Simulation summary

When a Si atom (bonded to 1 O at 1.72 Å, 1 H at 1.73 Å and 3 Si at 2.32 to 2.36 Å; bonded to the added H; 1.2 Å into the Si from the interface) at interstitial H (charge -1; 2.6 Å into the Si from the interface) in a stack of (110)Si/SiO₂ structure is calculated with HSE06 ΔSCF (remark: atoms' shifts narrowly missed their lab check; one small model of the interface; the frozen core made Si's shifts 12% too large in test molecules), the ΔBE(Si 2p) vs. the interior mean of defect-free Si is -0.26 eV. When a Si atom (bonded to 3 O at 1.61 to 1.62 Å and 1 N at 1.69 Å; bonded to the added N; 5.2 Å into the amorphous SiO2 from the other interface) at an O vacancy with added NH (charge 0; 6.3 Å into the amorphous SiO2 from the interface) in a stack of model 2 of an amorphous SiO₂ film on amorphous InGaZnO₄ is calculated with HSE06 ΔSCF (remark: atoms' shifts narrowly missed their lab check; one small model of the interface; the frozen core made Si's shifts 12% too large in test molecules), the Si 2p binding energy shift relative to the average inside the defect-free amorphous SiO₂ is -0.41 eV.